crystal & symmetry & method & magnetic moment [μB per atom] \\
\hline
tetragonal CdZn$_4$Te$_5$ & I$\bar{4}$, tetragonal & r2SCAN meta-GGA & 0.00 \\
monoclinic Ca$_2$Y$_2$O$_5$ & P2$_1$/m, monoclinic & r2SCAN meta-GGA & 0.00 \\
cubic HfTi$_7$ & Im$\bar{3}$m, cubic & r2SCAN meta-GGA & 0.00 \\
trigonal YRhWO$_6$ & P$\bar{3}$1c, trigonal & r2SCAN meta-GGA & 0.00 \\